Calculated properties

## cubic BaSrZrSnO6 [F-43m, No. 216]
PBE results
remark: doubtful: the cell and its end members may not have kept one structure
Ba2ZrSnO6–Sr2ZrSnO6 mixing energy (Fm-3m endmembers as reference): 2.994 meV/atom